Simulation summary

formula, symmetry, system, theory, result
CrSiO3, Pmma, "two-up, one-down spin sequence", r2SCAN+rVV10, largest atomic spin magnetic moment 3.672 μB; E − E(FM start) -55.39 meV per Cr atom
dhcp aluminium, -, -, PET-MAD-S 1.6 (machine-learned potential), lowest ω_opt(Γ) (< 0 if imaginary) 92.39 1/cm
MoHfSnS6, P3m1, -, r2SCAN+rVV10, formation energy from the elements -1.01 eV atom⁻¹
Zr2SnB, R-3m, -, DFT-HSE06, mean density of states in a window of roughly ±0.2 eV centred on EF 0.228 states/eV per atom